Simulation summary

1. slab of Si<sub>0.5</sub>Ge<sub>0.5</sub>(100)-(2×1) with each dimer atom's dangling bond saturated by one Cl and a further 13.1 O atoms adsorbed per nm², 1.23 nm² supercell: r²SCAN+rVV10 (remark: a rebuilt layer, which a real surface needn't reach; from a provisional projection; one random arrangement of the alloy) ICOHP_avg,before of retained Si–Ge back bonds for surface Si that ends up bonded to 3 added O -5.29 eV, avg. ICOHP (Si–Ge back bonds, intact), after modification, surface Si bound to 3 added O -5.94 eV
2. initially clean Ge(100)-p(2×2) with buckled dimers after adsorption of 12.5 Br atoms per nm², 1.28 nm² supercell: r²SCAN+rVV10 (remark: a rebuilt layer, which a real surface needn't reach; from a provisional projection) initial mean ICOHP of intact Ge–Ge backbonds, surface Ge later bonded to 1 added Br -4.83 eV, ⟨ICOHP⟩ of intact Ge–Ge backbonds, after modification, surface Ge with 1 added Br -5.04 eV